Calculations on the O atom (of those within 4 Å) whose 1s level changes most at an O vacancy holding one H (charge +1) in amorphous indium gallium zinc oxide with an atomic ratio of In:Ga:Zn = 1:1:2 with LAK on r2SCAN geometries (remark: such values missed their lab check; a learned potential made the glass; some sites include a lasting rearrangement of the glass) yield a mean magnitude of the ¹⁷O quadrupolar coupling constant C_Q over 17 sites of 3.45 MHz, a smallest absolute ¹⁷O NQCC (C_Q) of 17 oxygen sites of 1.67 MHz, a max abs(C_Q) of ¹⁷O over 17 sites of 5.61 MHz and a spread (1 s.d.) in the absolute value of the nuclear quadrupole coupling constant C_Q of ¹⁷O among 17 sites of 1.27 MHz.

Calculations on the band of the O-H stretch of hydrogen-bonded OH bonded to Si (mixed with the C-H stretch of CH3 bonded to N; the 3rd highest in wavenumber of 3 such; one mode per cell) at the reacting site before the step O-H* + O-SiMe2(NMe2)* → (O)2SiMe2* + HNMe2 (earlier: SiMe2(NMe2)2 binds at O-H and loses NMe2 as HNMe2) on amorphous SiO2 with a surface OH density of 4.1 nm⁻² (A_cell = 1.5 nm²) with rev-vdW-DF2 (remark: one small patch, and a learned potential made the glass) yield a bond length averaged over the stretching bonds of 1.015 Å.

With r2SCAN with half a core hole, we obtain for an O atom (neighbours Ga at 1.81 Å (which has 4 O), Zn at 1.99 Å (4 O), In at 2.06 Å (4 O); 1.8 Å from the defect) at an O vacancy (charge +2; the missing O was bonded to 3 In and 1 Ga; nearest metals Ga at 2.1 Å, In at 2.4 Å, In at 2.4 Å, In at 2.6 Å and In at 3.1 Å) in low-density non-crystalline InGaZnO4 (mass density 5.53 g/cm³) (1 eV broadening, energies calibrated against the measured ZnO peak) (remark: not checked against measurements; a learned potential made the glass) a cross section at the 1st of 2 maxima in the O K-edge NEXAFS spectrum of 1.20 Mb and an absolute height of the 2nd of 2 peaks in the oxygen K-edge absorption spectrum of 0.57 Mb.

Calculations on scandium at the calcium position (Sc_{Ca}) in CaF2 (Fm-3m, no. 225) with DD-RSH-CAM yield a nearest-neighbour Sc–F distance, charge state -3 of 2.09 Å and an off-centre displacement of the Sc atom at charge -3 of 0.21 Å.

Calculations on gaseous SnO (name: tin monoxide) with binary-encounter-Bethe (BEB) theory on Hartree-Fock orbitals with an ωB97M-V threshold (remark: not checked against measurements; its ionization threshold is unsure) yield an electron-impact TICS at 70 eV of 5.71 Å², an electron-impact TICS at 100 eV of 5.46 Å², an electron-impact TICS at 200 eV of 4.25 Å², an electron-impact TICS at 500 eV of 2.47 Å² and an electron-impact TICS at 1000 eV of 1.49 Å².

Calculations on a freestanding (010)-oriented HfO2 thin film 6 cation layers thick, cut from the ferroelectric orthorhombic Pca2_1 phase (polar axis [001], HCl-covered surfaces (2 HCl/26 Å² each)) with PBEsol on r2SCAN+rVV10 geometries (remark: not checked against measurements; sensitive to the arrangement of H) yield an abs. face-to-face vacuum-level offset of 0.00 eV.

Calculations on SiMe3F adsorbed on hydroxylated monoclinic ZrO2(-111), with 4.5 bridging OH per nm² (adsorbed without dissociation, 0.75/nm²) with rev-vdW-DF2//r2SCAN+rVV10 (remark: not checked against measurements; at best metastable, as a reacted form is lower in r2SCAN+rVV10) yield an adsorption energy, defined as E(adsorbate/surface) − E(surface) − E(free adsorbate) of -0.69 eV.

With r2SCAN on r2SCAN+rVV10 geometries, we obtain for the reaction Ti-O + H2O → Ti-OH + H-O of one molecule with one Ti-O bond in amorphous phase of TiSi2O6 (at a representative 1.81 Å Ti–O bond, with the attacked Ti coordinated by 4 O, and the leaving O by 1 Si and 1 Ti at 155° to that bond) (remark: the same calculation in r2SCAN+rVV10 missed its lab check on reaction energies; a learned potential made the glass; the search is unsure in glasses with a metal; the attacked bond doesn't fully break) a ΔE_rxn (vs. free molecule + empty glass, negative = favourable) of 0.23 eV.

Calculations on an O atom (bonded to 3 In and 1 Ga; 2.75 Å from the defect) at interstitial H (charge -1; as H on metal; nearest metals Ga at 1.7 Å, Ga at 2.2 Å, In at 2.3 Å, In at 2.9 Å and Ga at 3.1 Å) in amorphous In-Ga mixed oxide with a molar In-to-Ga ratio of 1:1 with r²SCAN (remark: not checked against measurements; a learned potential made the glass; usually not the lowest form at this charge; includes a lasting rearrangement of the glass; without the cell's charged background, about 0.2 eV higher per unit of positive charge; with the core hole its sign may differ) yield an O 1s binding energy shift in the initial-state approximation, relative to the O mean in the pristine film of 0.32 eV and an initial-state O 1s core-level binding energy shift relative to the same atom in the defect-free structure of -0.08 eV.

With r2SCAN on PBEsol geometries, we obtain for randomly placed P atoms on Mo sites in Mo (Im-3m) (3.0 per 100 lattice sites) a g(E_F), electronic density of states per atom at the Fermi level of 0.54 states/(eV atom).

With r2SCAN + T-matrix and Boltzmann transport, we obtain for In on Ge's site in zinc-blende GeSi (F-43m) (ordered model, charge -1, no free-carrier scattering, 1e20 defects/cm³, 300 K, relaxation-time approximation) (remark: this method missed its lab check on dopants that give free carriers; the real, disordered material conducts heat much less well) a frequency at which the cumulative κ_L reaches 50% of its total of 1.6 THz and a mean free path below which phonons carry 50% of the heat of 840 nm.

With r2SCAN+rVV10, we obtain for t-HfO2:Ca (P42/nmc) with 3.12% Ca on the cation sublattice and 1.56% charge-compensating V_O on the O sublattice (zero stress, one Hf31CaO63 special quasirandom structure (SQS)) a Bader charge of Ca (average) of 1.58 e, a Bader charge of Hf (average) of 2.74 e and a Bader charge of O (average) of -1.37 e.